DFT results

formula & space group & system & functional & net moment [μB/atom] & experimental value \\
\hline
PtNi4 & C2/m & spins ferromagnetic & GGA-PBE & 0.6 & - \\
MnCdCl$_{4}$ & - & sheet, +1.2% biaxial strain in its plane & GGA-PBE & 0.8 & - \\
L21 Fe$_{2}$MnSi & - & - & DFT-LDA & 0.8 & saturation moment per atom 0.44 μB (L2_1) \\
CuCrO$_{2}$ (cuprous chromite) & C2/m, no. 12 & +2.4% uniaxial strain along [001] & GGA-PBEsol & 0.0 & - \\
ZnMnAsBr & P3m1, no. 156 & at 4 GPa & GGA-PBEsol & 1.1 & - \\
WVO$_{5}$ & Amm2, no. 38 & on the lattice of SnWO5 & GGA-PBEsol & 0.1 & - \\
NbCrCSi & R3m, no. 160 & -2.4% biaxial strain in the (0001) plane, other dimensions held & GGA-PBE & 0.1 & - \\
NiCo$_{3}$Fe$_{4}$ & I4/mmm, no. 139 & - & LDA (VWN) & 2.1 & - \\
L12 Ni$_{3}$Pt & Pm-3m, no. 221 & at 6 GPa & GGA-PBE & 0.6 & Ni3Pt (Cu3Au type, Pm-3m) at ambient pressure: saturation moment per atom 0.415 μB (0 K, ordered state) \\
YTiO3 & R-3c & - & LAK & 0.2 & YTiO3 (phase not stated): saturation moment per atom 0.168 μB (single crystal, 4.2 K) \\
CdCl2-type NiCl2 & R-3m & at 3 GPa & DFT-LDA & 0.7 & - \\
VTi$_{2}$HfO$_{8}$ & Cm, no. 8 & -1.5% biaxial strain in the (001) plane & PBE+U & 0.1 & - \\